DFT results

Crystal & System & Theory & Remark & Result \\
\hline
bare Cu(111) & H2 adsorbed on a full inhibitor layer of butylphosphonic acid (bound by BuPO3H2 → PC4H10O3* + ½ H2; 5.4 per nm²), 1.48 nm² cell & RPBE//r²SCAN+rVV10 & r2SCAN+rVV10 missed its lab check on layers' densities and losses; includes a rearrangement of the surface & molecular E$_{ads}$, negative for exothermic adsorption 0.01 eV \\
first transition state in the aqueous cleavage of the Ge-O bond of Ge(OH)3-OSi(OH)3 (a cluster model of SiGe's oxide) by H2O2 (keeping its O-O bond) & 3 further explicit waters, etchant at 1 mol/L, associative path; at this point: Ge-O forms and H transfer & ωB97M-V/SMD//B3LYP-D4 & - & WBI(Ge–O_leaving) 0.65; central Ge atomic charge (IAO) 1.74 e; IAO atomic charge on the departing O atom -0.98 e; Wiberg index for the partially formed Ge-O bond 0.35 \\
gaseous W(OMe)2 & name: dimethoxotungsten & ωB97X-D3(BJ) & a ground state's spin is unsure & charge on the W atom from Hirshfeld population analysis (HPA) 0.18 e; net Hirshfeld charge per methoxo group -0.09 e; Hirshfeld spin density on W 2.02; sum of Hirshfeld atomic spin populations within each methoxy group -0.01 \\
gas-phase dissociative electron attachment e⁻ + AlH3(PMe3) → AlH2(PMe3) + H⁻ & - & ωB97M-V//ωB97X-D3(BJ) & not checked against measurements & thermochemical onset at 0 K 2.92 eV \\